Computed values

CpH on Pt(111) | rev-vdW-DF2 | smallest bond length between C of the adsorbate and Pt of the surface 2.11 Å | maximum C-C bond length within the adsorbate 1.53 Å